Calculations on a free-standing (-111) film of 6 cation layers cut from monoclinic (P21/c) HfO2 (bare, doped with 1 Zr for Hf per 44 Å² cell, dopants in the second cation layer) with r2SCAN+rVV10 (remark: not checked against measurements) yield a site-averaged zirconium effective coordination number of 6.7, a ⟨d_bond⟩ of Zr of 2.139 angstrom, an average Bader charge of Zr of 2.68 e and an average bond vector change in regions remote from the dopants of 0.00 angstrom.